DFT results

According to ωB97M-V/SMD//B3LYP-D4, the aqueous cleavage of the Si-Si bond of SiF3-SiH2PH2 (a cluster model of phosphorus-doped silicon) by F⁻ (3 additional explicit waters, etchant concentration 1 mol/L, associative mechanism, alternative to the lowest-energy path located) (remark: this method missed its lab check; rough, as a constrained structure stands in for a saddle) has a Gibbs energy of activation at 25 °C taken as the largest increase from the reactants or any preceding minimum of 71.1 kJ/mol.
According to ωB97M-V/SMD//B3LYP-D4, the aqueous oxidation of the Si-Sb bond of SiF3-SbH2 (a cluster model of antimony-doped silicon) by H2O2 (multistep oxidation in 1 M etchant with 3 extra explicit solvent waters) (remark: this method missed its lab check) has a Gibbs energy of activation at 25 °C taken as the largest increase from the reactants or any preceding minimum of 60.1 kJ/mol, a log10 k (Eyring, per bond, k in s⁻¹, 25 °C, 1 M etchant) of 2.3 and a decimal logarithm of the second-order Eyring rate coefficient per bond in dm³ mol⁻¹ s⁻¹ at 25 °C and infinite dilution of 2.3.
At the LC-ωPBE-D3(BJ)/SMD//B3LYP-D4 level, the aqueous oxidation of the Si-Si bond of SiH3-SiH3 (a cluster model of silicon) by HO2⁻ (2 further explicit waters, etchant at 1 mol/L, multistep oxidation) (remark: this method missed its lab check) shows a Gibbs energy of activation at 25 °C taken as the largest increase from the reactants or any preceding minimum of 85.2 kJ/mol and a log10 k (Eyring, per bond, k in s⁻¹, 25 °C, 1 M etchant) of -2.1.
At the ωB97M-V/SMD//B3LYP-D4 level, Zn–S bond cleavage in Zn(OH)(H$_{2}$O)$_{2}$-SH (a cluster model of ZnS) by HF in aqueous solution (3 additional explicit H₂O, etchant at 1 mol L⁻¹, path starting with binding of the new group at the metal center) (remark: this method missed its lab check; the metal has fewer neighbors than in many solids, so may react far more easily than its film; the metal may hold too few waters; ωB97M-V's barriers on metals are below measured ones) shows a Gibbs energy of activation at 25 °C taken as the largest increase from the reactants or any preceding minimum of 66.3 kJ/mol and a log10 k (Eyring, per bond, k in s⁻¹, 25 °C, 1 M etchant) of 1.2.
According to r2SCAN-D4/SMD//B3LYP-D4, the aqueous cleavage of the Si-Si bond of Si(SiH3)(OH)2-SiH3 (a cluster model of silicon) by HF (4 further explicit waters, etchant at 1 mol/L, associative path) (remark: this method missed its lab check) has a Gibbs energy of activation at 25 °C taken as the largest increase from the reactants or any preceding minimum of 66.5 kJ/mol and a log10 k (Eyring, per bond, k in s⁻¹, 25 °C, 1 M etchant) of 1.1.
According to r2SCAN-D4/SMD//B3LYP-D4, the aqueous cleavage of the Hf-N bond of HfF3-NH2 (a cluster model of the oxidised surface of a nitride of Hf) by H2O2 (keeping its O-O bond) (3 further explicit waters, etchant at 1 mol/L, a path on which the metal first binds the new group) (remark: this method missed its lab check; the metal has fewer neighbors than in many solids, so may react far more easily than its film; the metal may hold too few waters; ωB97M-V's barriers on metals are below measured ones) has a Gibbs energy of activation at 25 °C taken as the largest increase from the reactants or any preceding minimum of 44.9 kJ/mol and a log10 k (Eyring, per bond, k in s⁻¹, 25 °C, 1 M etchant) of 4.9.
At the r2SCAN-D4/SMD//B3LYP-D4 level, Sn–O bond cleavage in Sn(OH)$_{3}$-OSn(OH)$_{3}$ (a cluster model of SnO$_{2}$) by H$_{3}$PO$_{4}$ in aqueous solution (6 additional explicit H₂O, etchant at 1 mol L⁻¹, path starting with binding of the new group at the metal center) (remark: this method missed its lab check; the metal has fewer neighbors than in many solids, so may react far more easily than its film; the metal may hold too few waters; ωB97M-V's barriers on metals are below measured ones; forms with a further bridge, which can be much lower, were left out) shows a Gibbs energy of activation at 25 °C taken as the largest increase from the reactants or any preceding minimum of 61.9 kJ/mol and a log10 k (Eyring, per bond, k in s⁻¹, 25 °C, 1 M etchant) of 2.0.
At the ωB97M-V/SMD//B3LYP-D4 level, the H$_{3}$PO$_{4}$-induced splitting of the Si–N bond in a water-solvated silicon nitride cluster (SiF$_{3}$-N(SiH$_{3}$)$_{2}$) (4 additional explicit water molecules, 1 M etchant, associative mechanism) (remark: this method missed its lab check; ωB97M-V's Si-N barriers are far below those from measured etch rates) shows a Gibbs energy of activation at 25 °C taken as the largest increase from the reactants or any preceding minimum of 35.3 kJ/mol, a log10 k (Eyring, per bond, k in s⁻¹, 25 °C, 1 M etchant) of 6.6 and a decimal logarithm of the second-order Eyring rate coefficient per bond in dm³ mol⁻¹ s⁻¹ at 25 °C and infinite dilution of 6.6.